At the r2SCAN+rVV10 level, the band of the O-H stretch of OH bonded to two Al (the higher in wavenumber of 2 such; 2 modes per cell) at the reacting site before the step O-H* + O-HfCl3* → (O)2HfCl2* + HCl (earlier: HfCl4 binds at O-H and loses Cl as HCl) on hydroxylated α-Al2O3(0001), with 15.3 bridging OH per nm² (1.4 nm² cell) (remark: such values missed their lab check in r2SCAN+rVV10) shows a lower end of the band's harmonic frequency range of 3857 cm⁻¹ and a maximum harmonic wavenumber among the band's modes of 3861 cm⁻¹.
According to r2SCAN+rVV10, the band of the rock of CH3 bonded to Si (mixed with the antisymmetric Si-C stretch of CH3 bonded to Si; the 3rd highest in wavenumber of 3 such; 3 modes per cell) at the reacting site after the step SiMe3Cl → SiMe3* + Cl* on Si(100)-p(2×2) (clean, buckled dimers) (simulation cell of 1.2 nm²) (remark: the product may have lower forms) has a lower end of the band's harmonic frequency range of 677 cm⁻¹ and a maximum harmonic wavenumber among the band's modes of 699 cm⁻¹.
At the r2SCAN+rVV10 level, the band of the rock of CH3 bonded to C (the 2nd highest in wavenumber of 3 such; 2 modes per cell) at the reacting site after the step O-H* + Hf(NEtMe)4 → O-Hf(NEtMe)3* + HNEtMe on OH-terminated α-cristobalite SiO$_2$(101) with 4.9 single Si-OH groups per nm² (simulation cell of 1.6 nm²) (remark: such values missed their lab check in r2SCAN+rVV10; the product may have lower forms) shows a lower end of the band's harmonic frequency range of 889 cm⁻¹ and a maximum harmonic wavenumber among the band's modes of 899 cm⁻¹.
According to r2SCAN+rVV10, the band of the symmetric N-H stretch of NH2 bonded to Si (3 modes per cell) on Si$_3$N$_4$ (amorphous, surface NH$_2$: 4.3 nm⁻², surface NH: 4.3 nm⁻²) (simulation cell of 1.2 nm²) (remark: such values missed their lab check in r2SCAN+rVV10; one small patch, and a learned potential made the glass) has a lower end of the band's harmonic frequency range of 3478 cm⁻¹ and a maximum harmonic wavenumber among the band's modes of 3504 cm⁻¹.
At the r2SCAN+rVV10 level, the band of the scissor of NH2 bonded to Al (2 modes per cell) at the reacting site after the step N-H* + Hf(NMe2)4 → N-Hf(NMe2)3* + HNMe2 on AlN(10$\bar{1}$0) with NH$_2$ and H coadsorbed one per site on all first-layer Al and N atoms respectively (simulation cell of 0.9 nm²) (remark: noisy force constants; the product may have lower forms) shows a lower end of the band's harmonic frequency range of 1558 cm⁻¹, a maximum harmonic wavenumber among the band's modes of 1571 cm⁻¹, a harmonic wavenumber ν̃ probed by a surface-normal electric field of 1558 cm⁻¹ and a harmonic frequency for in-plane polarization of 1569 cm⁻¹.
At the r2SCAN+rVV10 level, the band of the Ge-H stretch of GeH bonded to three Ge (2 modes per cell) at the reacting site after the step SiH4(g) → SiH3* + H* (at two bonded surface atoms (bare Ge and bare Ge)) on Ge(110) slab with H atoms on the remaining surface sites (simulation cell of 1.4 nm²) (remark: the product may have lower forms) shows a lower end of the band's harmonic frequency range of 2039 cm⁻¹ and a maximum harmonic wavenumber among the band's modes of 2046 cm⁻¹.
According to r2SCAN+rVV10, the band of the Hf-F stretch of F bonded to two Hf (mixed with the antisymmetric Hf-F stretch of F bonded to three Hf; skeletal bend at Hf bonded to five F and three O; 6 modes per cell) on fluorinated monoclinic HfO2(-111), with 18.3 F per nm² (simulation cell of 1.3 nm²) (remark: such values missed their lab check in r2SCAN+rVV10; less sure, as it couples to atoms that were held) has a lower end of the band's harmonic frequency range of 539 cm⁻¹ and a maximum harmonic wavenumber among the band's modes of 565 cm⁻¹.